According to PBEsol, HOSeY (P21/m) (-4.5% biaxial strain in the (001) plane) has a strain energy per atom of 28.74 meV per atom and an average in-plane normal stress (+ tensile, − compressive) of -6.393 GPa.